## C12H10N2O7S2Zn2 [P-1]
r2SCAN+rVV10 results
occupation n_2p per C atom: 2.7
normalized first moment of the occupied C 2p projected density of states about the VBM: -5.25 eV
occupation n_2p per O atom: 5.0
normalized first moment of the occupied O 2p projected density of states about the VBM: -3.71 eV
occupation n_3p per S atom: 2.1
normalized first moment of the occupied S 3p projected density of states about the VBM: -5.17 eV

## In2PtZr [Cmcm]
r2SCAN results
interband ε_2 averaged over 800–2500 nm: 38

## La2Zn [Pnma]
r2SCAN results
bulk resistivity times mean free path along the axis where the product is largest: 44.6 ×10⁻¹⁶ Ω m²

## Ca2GaGe [P21/m]
r2SCAN results
reflectivity (450 nm): 43 %
reflectivity (550 nm): 45 %
reflectivity (633 nm): 43 %
reflectivity (650 nm): 43 %